First-principles data

When BaLaCuTe3 in Pnma is calculated with the study of doping limits (r2SCAN+rVV10, against HSE06's band edges), the depth of the n-type pinning level below the bottom of the conduction band is 0.22 eV and the p-type dopability limit above the valence band edge is 0.15 eV. We ran the study of doping limits (r2SCAN, against HSE06's band edges) on BaDyCuTe3 in Cmcm and found that its depth of the n-type pinning level below the bottom of the conduction band is 0.33 eV and its p-type dopability limit above the valence band edge is -0.31 eV. We ran the study of doping limits (r2SCAN, against HSE06's band edges) on hexagonal SrCaP2 in P-62m and found that its depth of the n-type pinning level below the bottom of the conduction band is -0.326 eV. We ran the study of doping limits (r2SCAN, against HSE06's band edges) on tetragonal CuAlSiTe4 in I-4 and found that its depth of the n-type pinning level below the bottom of the conduction band is 0.69 eV, its p-type dopability limit above the valence band edge is 0.30 eV and its max(n-type doping limit below CBM, p-type doping limit above VBM) is 0.69 eV. We ran the study of doping limits (r2SCAN, against HSE06's band edges) on zircon-type tantalum orthoborate and found that its depth of the n-type pinning level below the bottom of the conduction band is -0.03 eV. We ran the study of doping limits (r2SCAN, against HSE06's band edges) on antifluorite dirubidium oxide in Fm-3m and found that its depth of the n-type pinning level below the bottom of the conduction band is 0.54 eV. When orthorhombic silver indium disulfide is calculated with the study of doping limits (r2SCAN, against HSE06's band edges), the depth of the n-type pinning level below the bottom of the conduction band is -0.15 eV and the p-type dopability limit above the valence band edge is 0.17 eV. When orthorhombic monocalcium silicate (CaSiO3) in Imma is calculated with the study of doping limits (r2SCAN, against HSE06's band edges), the depth of the n-type pinning level below the bottom of the conduction band is 1.85 eV and the p-type dopability limit above the valence band edge is 0.84 eV. We ran the study of doping limits (r2SCAN+rVV10, against HSE06's band edges) on orthorhombic K2Th2Se5 in Cmcm and found that its depth of the n-type pinning level below the bottom of the conduction band is 0.01 eV. When Sr2LaBiO6 in P21/c is calculated with the study of doping limits (r2SCAN, against HSE06's band edges), the depth of the n-type pinning level below the bottom of the conduction band is 1.12 eV and the p-type dopability limit above the valence band edge is 1.66 eV. When defect chalcopyrite zinc indium telluride is calculated with the study of doping limits (r2SCAN, against HSE06's band edges), the depth of the n-type pinning level below the bottom of the conduction band is 0.27 eV, the p-type dopability limit above the valence band edge is 0.53 eV and the lesser of the p-type doping limit above EV and the n-type doping limit below EC is 0.27 eV. When rhombohedral Sc2CO in R-3m is calculated with the study of doping limits (r2SCAN, against HSE06's band edges), the depth of the n-type pinning level below the bottom of the conduction band is -0.84 eV and the p-type dopability limit above the valence band edge is 0.40 eV.